Computed values

Crystal	Case	Method	Remark	Isotropic hyperfine interaction with the oxygen-17 nucleus [MHz]	¹⁷O anisotropic hfi parameter (A∥ − a)/2 [MHz]	Nuclear quadrupole coupling constant of ¹⁷O [MHz]	Voronoi spin population of the atom [electrons]
zircon-type HfSiO4	V_O defect, charge -1, spin 1/2, about Cs symmetry, nucleus: O with 1 Si at 1.59 Å and 2 Hf at 2.02 to 2.76 Å, 2.76 Å from the atom with the most spin	DD-PBE0 on HSE06 geometries	this charge is never the stable one	-13.1	-1.72	-3.38	0.017